Computed values

- trigonal Ge2As2Te5(0001)/orthorhombic CsS(101) junction: r²SCAN+rVV10 work of separation (WoS) 0.22 J/m2, smallest cross-interface atomic separation 3.81 Å, potential step due to the interface dipole 1.60 eV
- junction between BaTi0.5Ge0.5O3 and LaGa0.5In0.5O3 (substrate: LaScO3(001)): a dielectric-dependent hybrid + SOC (remark: this method failed a lab check: barrier for electrons) CBO (LaGa0.5In0.5O3 − BaTi0.5Ge0.5O3) 1.033 eV
- tetragonal CuGaS2(110) deposited on cubic ZnS(110): r²SCAN+rVV10 with HSE06 band edges (remark: this method missed its lab check) CBO (CuGaS2 − ZnS) -0.30 eV
- cubic TiW(100) [bcc (100)]/orthorhombic Sr2Ge(100) junction: r²SCAN+rVV10 smallest cross-interface atomic separation 2.61 Å, potential step due to the interface dipole 2.08 eV